Mo5O14Cl2 (Cm) / r2SCAN+rVV10 / volume: 14.6 Å³/atom
Hf3O5 (Cc) / DFT-r2SCAN (remark: the magnetic order is undecided) / largest atomic moment: 0.34 μB / magnetisation: 0.03 T / size of the spin polarisation at Fermi level: 33 %
Co3NiAlSi3(012) (P2_1), no spin / DFT-r2SCAN / surface energy: 2.23 J/m2
Sr3NiO4 (C2/m) / r2SCAN+U / volume: 14.8 Å³/atom
YAgTe2 (P3m1), no spin / r2SCAN+rVV10 / formation energy: -1.05 eV/atom
Ba2HgIrO6 (Fm-3m) / r2SCAN+rVV10 / density: 8.60 g/cm³ / energy above competing phases: 41 meV/atom / cohesive energy: 4.74 eV/atom
La2PdIrO6 (Pnma) / DFT-r2SCAN / density: 8.19 g/cm³ / energy above competing phases: 89 meV/atom / cohesive energy: 5.83 eV/atom
SrCu4O3 (Pmmm) / DFT-r2SCAN / volume: 12.6 Å³/atom
half-Heusler LiMgSb (F-43m) / r2SCAN+rVV10 / bulk modulus: 41 GPa
LuMn4Si2(221) (P4_2/mnm) / DFT-r2SCAN / surface energy: 1.66 J/m2
Zn2Ru2O5 (Cmc2_1) / the learned potential PET-MAD, at its own relaxed structure and not DFT's / volume in a learned potential, at its own relaxed structure: 11.24 Å³ per atom / formation energy in a learned potential, at its own relaxed structures: -1.241 eV per atom / energy above rivals in a learned potential, at its own relaxed structures: 88 meV per atom
KCoAs (P4/nmm) / r2SCAN+rVV10 / density: 3.79 g/cm³ / energy above competing phases: 83 meV/atom / cohesive energy: 3.30 eV/atom / states at Fermi level: 0.60 per eV per atom
Pd7RhSe4S4 (P-4) / DFT-r2SCAN / density: 7.19 g/cm³ / energy above competing phases: 57 meV/atom / cohesive energy: 3.89 eV/atom
ScGaSb2 (P2/m) / r2SCAN+rVV10 / formation energy: -0.46 eV/atom
Ti2S (Pnnm) / DFT-r2SCAN / shear modulus: 92 GPa / Young's modulus: 231 GPa
H2Si2CO3 (R3m) / r2SCAN+rVV10 / bulk modulus: 26 GPa
NiAgZnBi2 (P1) / r2SCAN+rVV10 / formation energy: -0.03 eV/atom
SrI2Br4 (I4_1/a) / an optimally tuned hybrid with spin-orbit coupling / calculated band gap: 2.93 eV
IrSbTe4 (P-1) / r2SCAN+rVV10 / density: 8.13 g/cm³ / energy above competing phases: 41 meV/atom / cohesive energy: 3.61 eV/atom / states at Fermi level: 0.34 per eV per atom
NaLiHgGe (P-1), start: HSE06 / G₀W₀@HSE06 with spin-orbit coupling / margin of the class by G0W0: 0.07 eV / inversion energy by G0W0 (negative if inverted): 0.07 eV / lasting inversion energy by G0W0: 0.07 eV
Ge2TeS6 (P1) / r2SCAN+rVV10 / formation energy: -0.23 eV/atom
Al6TaV3O16 (P-1) / DFT-HSE06 / largest atomic moment: 1.53 μB / magnetisation: 0.00 T / lead of parallel spins over the best other order: -6 meV per magnetic atom
Mn3RuGaSb5 (R3m) / r2SCAN+rVV10 / density: 6.98 g/cm³ / energy above competing phases: 138 meV/atom / cohesive energy: 3.54 eV/atom / states at Fermi level: 0.39 per eV per atom
D019 Fe3Ge(10-10) (P6_3/mmc) / DFT-r2SCAN / work function: 4.65 eV